Ge substituting for Ga near the Si₃N₄/GaN interfaces on both polar faces, 3.2 Å into the GaN from interface 1, the Ga face, (0001), of GaN against Si3N4
functional: HSE06 hybrid DFT
remark: one site in one model; a metastable level; this method missed its lab check
thermodynamic charge transition level ε(0/-1) referenced to the GaN valence band maximum: 3.15 eV